Computed values

[r2SCAN ΔSCF on r2SCAN+rVV10 geometries] (-111)-oriented monoclinic HfO2 after surface hydroxylation (2.3 × 10¹⁴ terminal and 2.3 × 10¹⁴ bridging OH groups/cm²), surface Hf atom (bonded to 6 O and H; 1.6 Å below the adsorbate-free surface's top heavy atom; one of 2 alike) beside intact adsorbed SiH3(NiPr2), coverage = 0.76/nm2 (remark: its lab check passed, but had no case like this; its calibration, in a metal, may not carry over; less sure for a transition metal in a compound): Hf 4f7/2 binding energy (referenced to the vacuum level of the adsorbate-free surface, calibrated to one measured line) = 21.38 eV